CuAu-ordered GaAlN2 (space group P-4m2) by r²SCAN → lowest optical phonon at the zone centre (negative if imaginary) 258.7 cm⁻¹, lattice thermal conductivity across the c axis at 300 K 161.6 W/(m K), mean lattice thermal conductivity at 300 K with a single isotope of each element 157.6 W/(m K)